Calculated properties

Q: What does transition-state theory on r2SCAN+rVV10 give for the reaction RuO4 → RuO3* + O* at a full inhibitor layer of CF3COOH (bound by CF3COOH → C2O2F3* + ½ H2; 5.6 per nm²) on bare TiN(100) (1.78 nm² cell, gas at 10 Pa) (remark: not checked against measurements; from a constrained structure, not a true saddle; its electronic state is in doubt; other bonds change too; the inhibitors move aside, over an unknown barrier; the top is only an upper limit; the top may be a constrained point on the way into the layer; with estimated vibrations)?
A: The log10 of the frequency factor for reaction of the adsorbed molecule in s⁻¹ at 250 °C is 10.8, the log10[k(250 °C)/s⁻¹] for the adsorbed precursor state reacting is -2.3 and the log10 of the site-normalised forward rate (s⁻¹) at 250 °C, reverse step neglected is -11.7.